{"compound": "NaAcTi2O6", "space_group": "Fm-3m", "method": "DFT-r2SCAN", "density [g/cm³]": 6.16, "energy above competing phases [meV/atom]": -1, "cohesive energy [eV/atom]": 6.42}
{"compound": "Cs2NiI2Br4", "space_group": "I4/mmm", "method": "DFT-HSE06", "calculated band gap [eV]": 1.23}
{"compound": "Tl5In3Se8", "space_group": "P-42m", "method": "r2SCAN+rVV10", "density [g/cm³]": 7.41, "energy above competing phases [meV/atom]": 1, "cohesive energy [eV/atom]": 3.17}
{"compound": "Hf2WTc3", "space_group": "Ama2", "method": "DFT-r2SCAN", "net moment [μB per atom]": 0.00}
{"compound": "NaMo2O4", "space_group": "C2/m", "method": "r2SCAN+rVV10", "density [g/cm³]": 5.70, "energy above competing phases [meV/atom]": -15, "cohesive energy [eV/atom]": 5.58}
{"compound": "TiFeAs", "space_group": "P4/nmm", "system": "no spin", "method": "DFT-r2SCAN", "volume [Å³ per atom]": 13.7}
{"compound": "stannic oxide", "space_group": "Imm2", "observed": "SnO2 (rutile, P42/mnm): cohesive energy 330 kcal/mol; SnO2 (tetragonal, P42/mnm): density 6950 kg/m³ (293 K)", "method": "DFT-r2SCAN", "density [g/cm³]": 6.96, "energy above competing phases [meV/atom]": 139, "cohesive energy [eV/atom]": 4.71}
{"compound": "Cu3ICl2", "space_group": "I-4m2", "method": "r2SCAN+rVV10", "shear modulus [GPa]": 11, "Young's modulus [GPa]": 31}